{"compound": "ScAl", "space_group": "Pm-3m", "system": "Ca diffusing by the vacancy mechanism, replacing scandium, with a scandium-site vacancy as its partner", "method": "PBEsol on r2SCAN geometries", "remark": "not checked against measurements; the whole cell distorts, so it may depend on the cell's size; an upper bound; activation energies built on it missed their lab check", "migration energy for three-dimensional diffusion [eV]": 1.78, "highest saddle-point energy for solute jumps, relative to the most stable solute–vacancy pair [eV]": 1.32}
{"compound": "N-vacancy–2H complex near the interface of a Si3N4 overlayer on the polar GaN faces", "system": "in the GaN, 6.0 Å away from interface 2 with Si3N4, nitrogen face (000-1)", "method": "HSE06", "remark": "one site in one model; its depth differs with its charge; this method missed its lab check", "69Ga isotropic hyperfine interaction at the main spin-bearing atom, charge state +2 [MHz]": 955.5}
{"compound": "oxygen vacancy in amorphous In–La–O (In:La = 5:1)", "system": "site-averaged (3 sites, 4 In per O site), E_F = CBM, vs ½O2", "method": "HSE06", "remark": "a learned potential made the glass; not checked against measurements", "formation energy in charge state +2 [eV]": 2.72}
{"compound": "h-boron nitride", "space_group": "P63/mmc", "system": "complex of Be replacing B and Be replacing B, at the measured lattice, charge 0, spin 1, about C1 symmetry, nucleus: Be with 3 N at 1.60 to 1.65 Å, part of the defect, 1.6 Å from the atom with the most spin", "method": "HSE06", "smallest in absolute value of the three ⁹Be principal hyperfine couplings [MHz]": 3.55, "principal ⁹Be hyperfine coupling of middle magnitude [MHz]": 5.04, "largest in absolute value of the three ⁹Be principal hyperfine couplings [MHz]": 6.23}
{"compound": "clean Cu2O(111)", "system": "C atom (bonded to H and 2 C; one of 5 alike) of intact adsorbed aniline, areal coverage of 0.81 per square nanometer", "method": "HSE06 ΔSCF on r2SCAN+rVV10 geometries", "remark": "its lab check passed, but had no case like this; another termination may be more stable; the surface is metastable, as it has a lower form; includes a rearrangement of the slab; less sure, as electrons probably drifted into a level that the hole pulls down", "C 1s BE (vs. E_vac of the adsorbate-free surface, one-point calibration to experiment) [eV]": 290.04}
{"compound": "iridium monosilicide", "space_group": "Pnma", "system": "interstitial S atom, 1 bar S2 atmosphere, in the absence of compound formation", "method": "PBEsol on rescaled r2SCAN geometries", "remark": "not checked against measurements", "common logarithm of the equilibrium S-to-host atom ratio in solid solution at 100 °C": -34.3, "common logarithm of the equilibrium S-to-host atom ratio in solid solution at 400 °C": -21.5, "common logarithm of the equilibrium S-to-host atom ratio in solid solution at 800 °C": -15.6}
{"compound": "iridium oxide", "space_group": "P42/mnm", "system": "Mo diffusing by the vacancy mechanism, replacing iridium, with an iridium-site vacancy as its partner", "method": "PBEsol on r2SCAN geometries", "remark": "the same calculation in r2SCAN missed its lab check; a lower path may be missing", "extrinsic diffusion activation energy (fixed vacancy concentration) [eV]": 3.80}
{"compound": "Al substituting for Si at the coherent interface of C54 TiSi2(001) with O-terminated α-quartz SiO2(0001)", "system": "substituting for Si 3.4 Å from the interface plane, one solute atom per 0.59 nm², matched at 1:1 surface cells, rotated by 0.1°, SiO2 strained by -2.9% and -3.4%, with a the shortest axis and c the longest", "method": "r2SCAN", "remark": "not checked against measurements; an idealized interface, with no sites tried inside the SiO2", "bulk-to-segregation-site energy difference for the solute, substitutional in bulk TiSi2 as reference (negative = exothermic segregation) [eV]": -0.23}
{"compound": "monoclinic hafnium oxide", "space_group": "P21/c", "system": "complex of Sn replacing Hf and an interstitial Li atom, charge +1, atom: Sn with 7 O at 2.05 to 2.53 Å and 1 Li at 2.41 Å, part of the defect", "method": "PBEsol ΔSCF on r2SCAN geometries", "remark": "such values missed their lab check, which had only other elements", "Sn 3d BE shift referenced to the tin-on-hafnium defect with charge 0 [eV]": 0.24}
{"compound": "ordered Mg0.125Zn0.875Se", "space_group": "F-43m", "system": "Gd replacing Mg, atomically ordered alloy", "method": "HSE06", "nearest-neighbor Gd-Se distance (charge state +1) [Å]": 2.70, "off-center distance of the Gd dopant, charge state +1 [Å]": 0.05}
{"compound": "clean MgO(100) surface", "system": "ordered monolayer of the phosphonic acid C6H7O3P (R-PO(OH)2 → RPO3H* + H*, R = phenyl, H* on a surface anion)", "method": "r2SCAN+rVV10 on rev-vdW-DF2 geometries", "remark": "not checked against measurements; a small difference, which magnifies errors; at one density or more, protons moved, so the layer isn't quite the equation's product; at one density or more, the molecules pull a cation off the surface, and may etch it", "differential reaction energy per molecule from 3.25 to 3.79 molecules/nm² (negative = favorable) [eV]": -5.1, "differential reaction energy per molecule from 3.79 to 4.55 molecules/nm² (negative = favorable) [eV]": -3.6}
{"compound": "HfC", "space_group": "Fm-3m", "system": "Pt on Hf's site, rich limits set by the pure elements or spontaneous vacancies, ignoring other compounds", "method": "PBEsol on r2SCAN geometries", "remark": "not checked against measurements", "defect formation energy of dissolved Pt, Hf-rich chemical potentials, bulk Pt reference [eV]": 4.30, "defect formation energy of dissolved Pt, C-rich chemical potentials, bulk Pt reference [eV]": 3.08}
{"compound": "HfZrO4", "space_group": "Pc", "system": "Al on Hf's site next to interstitial H, polar orthorhombic phase, Hf and Zr in alternate (001) planes, charge +1, spin 1/2, about C1 symmetry, nucleus: O with 2 Hf at 2.06 to 2.13 Å and 1 Zr at 2.19 Å, 2.59 Å from the atom with the most spin", "method": "r2SCAN on HSE06 geometries", "remark": "a lower, rearranged state exists", "C_Q(¹⁷O) [MHz]": 0.86, "net unpaired spin inside the atomic Voronoi polyhedron [electrons]": 0.112}
{"compound": "gallium nitride", "system": "complex of B replacing Ga and In replacing Ga, lowest-energy structure taken separately for each charge", "method": "HSE06", "remark": "not checked against measurements", "relaxation volume for q = +1, E_F at the VBM [Å3]": 0.9, "relaxation volume at charge +1, Fermi level at the bottom of the conduction band [Å3]": 7.0, "sensitivity of the defect formation energy to biaxial tensile strain in the (001) plane, charge state +1, electron chemical potential at the VBM [meV/%]": 75, "lowest slope of formation energy vs. tensile strain among defect orientations, uniaxial stress along [100], charge +1, Fermi level at the valence band maximum [meV/%]": 10, "max. dE_f/dε over orientations (uniaxial stress ∥ [100], tensile ε > 0, q = +1, E_F = E_VBM) [meV/%]": 33}
{"compound": "amorphous ternary oxide containing indium and zinc in a mole ratio of 5 to 1", "system": "O atom (bonded to 3 In; 3.11 Å from the defect) at interstitial H (charge +1; as a hydroxyl; nearest metals In at 2.6 Å, In at 2.7 Å, In at 2.7 Å, In at 2.8 Å and In at 2.8 Å)", "method": "r2SCAN", "remark": "not checked against measurements; a learned potential made the glass; without the cell's charged background, about 0.2 eV higher per unit of positive charge; with the core hole its sign may differ", "initial-state O 1s binding energy relative to the average for oxygen in the defect-free film [eV]": -0.30, "defect-induced initial-state shift in the O 1s binding energy of the same atom [eV]": -0.07}
{"compound": "sublimation Hf2(acac)2(OiPr)6(s) → Hf2(acac)2(OiPr)6(g)", "system": "molecular crystal, SG P-1, 1 f.u./primitive cell, hypothetical structure modeled on the Zr analog", "method": "rev-vdW-DF2", "remark": "this method missed its lab check on differences between like compounds", "change in zero-point vibrational energy (ZPVE) upon sublimation [kJ/mol]": -4.6}
{"compound": "wurtzite AlN", "space_group": "P63mc", "system": "Sc on Al's site next to a vacancy of Al, charge -2, spin 1/2, about C1 symmetry, nucleus: Sc with 5 N at 1.93 to 2.72 Å, part of the defect, 4.36 Å from the atom with the most spin", "method": "r2SCAN on HSE06 geometries", "net unpaired spin inside the atomic Voronoi polyhedron [electrons]": 0.001}
{"compound": "4H-silicon carbide", "space_group": "P63mc", "system": "complex of Sc replacing Si and a C vacancy, 4H polytype, charge -1, on the C site with 4 Si at 1.88 to 1.90 Å and the Si site with 4 C at 1.88 to 1.89 Å, atom: Si with 3 C at 1.90 to 1.91 Å, 1.9 Å from the defect", "method": "r2SCAN ΔSCF", "remark": "such values missed their lab check; the ground state's spin is unsure; the frozen core may make Si's shifts 10 to 20% too large", "ΔE_B(Si 2p) relative to the same site in the perfect lattice [eV]": -1.52, "Si 2p core-level shift with respect to the site-averaged pristine bulk value [eV]": -1.50, "initial-state component of the silicon 2p XPS chemical shift, referenced to the same crystallographic site in the defect-free host [eV]": -1.16, "ΔE_B(Si 2p) due to final-state effects (vs. the same site in the pristine host) [eV]": -0.36}
{"compound": "CaAg2", "space_group": "Imma", "method": "RPBE + Boltzmann transport", "remark": "the same calculation in r2SCAN missed its lab check", "ρ_a(673 K), phonon-limited [μΩ·cm]": 14.4, "phonon-limited electrical resistivity along b at 673 K [μΩ·cm]": 26.8, "c-axis phonon-limited resistivity at 673 K [μΩ·cm]": 19.9, "average electrical resistivity over crystal directions at 673 K, phonon scattering only [μΩ·cm]": 19.1}
{"compound": "Al(N(CH3)2)F adsorbed on Al-terminated NiAl(100)", "method": "RPBE//rev-vdW-DF2", "remark": "the same calculation in rev-vdW-DF2 missed its lab check", "ΔE_form, energy zero set by solid Al and CH4, NH3, HF and H2 gases [eV]": -0.58}
{"compound": "gallium on the aluminum site near the Al2O3/Al0.25Ga0.75N(0001) interface", "system": "1.7 Å inside the a-Al2O3 layer, measured from interface 1 with the Ga-face (0001) of Al0.25Ga0.75N, site bonded to 5 O atoms", "method": "HISS", "remark": "one site in one model; one charge is only metastable; the glass itself may hold the carrier; the same calculation in HSE06 missed its lab check", "0/-1 trap level above the Al0.25Ga0.75N valence band edge [eV]": 5.40, "0/-2 trap level above the Al0.25Ga0.75N valence band edge [eV]": 4.81}
{"compound": "vacant O site near the interface of (001)-oriented monoclinic HfO2 on amorphous SiO2", "system": "0.8 Å into the monoclinic HfO2 from interface 2, total charge 0, reaction: among the atoms of the O vacancy + H2, a step that forms Hf-H", "method": "HISS", "remark": "one path at one site in one model; the start was held apart, and is no minimum; not checked against measurements", "ΔE = E_final − E_initial [eV]": -1.73}
{"compound": "amorphous ternary oxide containing indium and zinc in a mole ratio of 1 to 5", "system": "In atom (bonded to 5 O; 3.51 Å from the defect) at an O vacancy (charge +2; the missing O was bonded to 2 In and 2 Zn; nearest metals In at 2.4 Å, In at 2.5 Å, Zn at 2.6 Å, Zn at 2.6 Å and Zn at 3.4 Å)", "method": "LAK on r2SCAN geometries", "remark": "such values missed their lab check, which had only other elements; a learned potential made the glass", "¹¹⁵In C_Q [MHz]": 244}
{"compound": "α-cristobalite SiO2(101) surface with 4.9 single silanol groups per nm²", "system": "band of the Si-O stretch of OH bonded to Si (mixed with the motion of the slab's own bonds; bend of OH bonded to Si; the higher in wavenumber of 2 such; 8 modes per cell) at the reacting site before the step O-MoOCl3* + H → O-MoOCl2* + HCl (earlier: MoOCl4 binds at O-H and loses Cl as HCl), A_cell = 1.6 nm²", "method": "r2SCAN+rVV10", "mean internuclear distance r of the bonds taking part in the stretch [Å]": 1.624, "Cartesian IFC between the bonded atoms in the bond direction [eV/Å²]": 27.2, "band composition (share of the assigned motion) [%]": 52}
{"compound": "gaseous Ru(NH2)(hfac)(CO)2", "system": "name: amidodicarbonyl(hexafluoroacetylacetonato)ruthenium", "method": "G0W0@ωB97X-D3(BJ)//ωB97X-D3(BJ)", "remark": "not checked against measurements", "electron binding energy of occupied level 25, numbered downward from the highest with degenerate levels taken together [eV]": 21.1, "electron binding energy of occupied level 26, numbered downward from the highest with degenerate levels taken together [eV]": 22.2, "electron binding energy of occupied level 27, numbered downward from the highest with degenerate levels taken together [eV]": 23.9, "electron binding energy of occupied level 28, numbered downward from the highest with degenerate levels taken together [eV]": 24.7, "electron binding energy of occupied level 29, numbered downward from the highest with degenerate levels taken together [eV]": 25.7, "electron binding energy of occupied level 30, numbered downward from the highest with degenerate levels taken together [eV]": 26.0}
{"compound": "adsorbed Ta monomer on Rh(111) stretched biaxially by 1.5%", "method": "RPBE", "remark": "the same calculation in r2SCAN+rVV10 missed its lab check on metal adatoms", "adsorption energy referenced to the isolated gas-phase atom (negative if bound) [eV]": -7.387}
{"compound": "V_O in a-SnO2", "method": "HSE06", "remark": "a learned potential made the glass; not checked against measurements; the RPA puts such levels lower in energy; some of its traps are shallow in r2SCAN, and may ionise in a larger cell; at some sites another trap is over 1 eV lower", "std. dev. of the charge-state transition level ε(+2/0) over sites [eV]": 0.59, "σ of ε(+2/0) over sites, after any downhill hop at each charge [eV]": 0.54, "site-to-site standard deviation of the ε(+2/0) charge-transition level, both charge states at the same site [eV]": 0.53}
{"compound": "the gas-phase addition MoO2Br2 + H2S → MoO(OH)(SH)Br2", "method": "ωB97X-D3(BJ)", "entropy of the singlet transition state relative to the separated reactants at 298 K and 1 bar [J/(mol K)]": -151.7, "ZPE correction to the singlet barrier height measured from the isolated reactants [kJ/mol]": -0.4}
{"compound": "a single Rh adatom at an A step (with a square microfacet) of Re(0001)", "method": "transition-state theory on PBEsol with r2SCAN+rVV10's prefactor", "remark": "the same calculation in r2SCAN+rVV10 missed its lab check on barriers", "jump rate per path over the step edge to the lower terrace at 25 °C [s⁻¹]": 0.0018, "jump rate per path over the step edge to the lower terrace at 100 °C [s⁻¹]": 2.1, "jump rate per path over the step edge to the lower terrace at 250 °C [s⁻¹]": 6700, "jump rate per path over the step edge to the lower terrace at 400 °C [s⁻¹]": 590000}
{"compound": "bare Ge(100), with buckled dimers (p(2×2))", "system": "C atom (bonded to H and 2 C; C-C 1.38 to 1.48 Å) of intact adsorbed Pt(MeCp)Me3, coverage 0.78 per nm²", "method": "r2SCAN ΔSCF on r2SCAN+rVV10 geometries", "remark": "its lab check passed, but had no case like this; partly dissociated, with a bond stretched by over 18%; at best metastable, as a reacted form is lower; less sure, as electrons probably drifted into a level that the hole pulls down", "C 1s BE (vs. E_vac of the adsorbate-free surface, one-point calibration to experiment) [eV]": 289.17}
{"compound": "surface site with coordination number 5 on α-AlF3(01-12)", "system": "reaction Al* + 3 F* + 3 CH3COOH(g) → Al vacancy + Al(CH3COO)3(g) + 3 HF(g) at a top Al atom (originally bonded to 5 F), A = 1.92 nm² per surface cell", "method": "rev-vdW-DF2//r2SCAN+rVV10", "remark": "r2SCAN+rVV10 missed its lab check on which materials etch", "overall reaction energy per removed atom [eV]": 4.53}
{"compound": "NH3-mediated hydrolytic cleavage of the Si–Si bond of the silicon model cluster Si(SiH3)3-SiH3 in water", "system": "plus 3 explicit H2O, etchant conc. 1 M, proceeding associatively", "method": "LC-ωPBE-D3(BJ)/SMD//B3LYP-D4", "remark": "this method missed its lab check; in ωB97M-V/SMD it lies below a neighboring minimum, so is no barrier from that side", "free energy of the H-transfer transition state TS3 relative to the isolated reactants at 25 °C [kJ/mol]": 104.6}